Compound & Symmetry & System & Functional & Remark & Result \\
\hline
YIrAl & P$\bar{6}$2m & - & HSEsol & - & electronic DOS in a window of about ±0.2 eV centered on the Fermi energy 0.567 states/eV per atom \\
Cd$_4$Sb$_2$S & I4/mmm & - & hybrid DFT (HSE06) & - & electronic DOS in a window of about ±0.2 eV centered on the Fermi energy 0.265 states/eV per atom \\
ScZrBi & I4/mmm & - & AM05 & - & electronic DOS in a window of about ±0.2 eV centered on the Fermi energy 1.079 states/eV per atom \\
Nb6Sn2As & P-62m & on the lattice of Hf6Sn2As & DFT (r2SCAN) & - & electronic DOS in a window of about ±0.2 eV centered on the Fermi energy 0.846 states/eV per atom \\
HfTi$_2$Te$_6$ & P$\bar{3}$1m & +2.4% biaxial strain parallel to (0001), zero out-of-plane strain & rev-vdW-DF2 & doubtful: the average over energy may be far from the value at the Fermi level itself, and can even change the other way & electronic DOS in a window of about ±0.2 eV centered on the Fermi energy 0.501 states/eV per atom \\
VAg$_8$ & I4/mmm & - & TASK & - & electronic DOS in a window of about ±0.2 eV centered on the Fermi energy 0.420 states/eV per atom; spin polarization around the Fermi energy 37.64 %; highest spin moment of any atom 3.014 μ_B \\
CrCoGe & P$\bar{6}$2m & - & DFT (r2SCAN) & doubtful: it relaxed to a cell whose proportions differ from the given one's by over 8% & electronic DOS in a window of about ±0.2 eV centered on the Fermi energy 0.514 states/eV per atom; spin polarization around the Fermi energy 57.76 %; VRH shear modulus G 68.09 GPa; polycrystalline Young's modulus (Hill) 178.1 GPa; elastic stiffness constant C$_{11}$ 262.3 GPa; elastic stiffness constant C$_{12}$ 102.9 GPa \\
Ca$_2$YTe$_3$ & P$\bar{3}$m1 & - & DFT (LDA) & - & electronic DOS in a window of about ±0.2 eV centered on the Fermi energy 0.297 states/eV per atom; VRH shear modulus G 32.01 GPa; polycrystalline Young's modulus (Hill) 79.99 GPa; elastic stiffness constant C$_{11}$ 93.82 GPa; elastic stiffness constant C$_{12}$ 26.46 GPa; elastic stiffness constant C$_{13}$ 38.96 GPa \\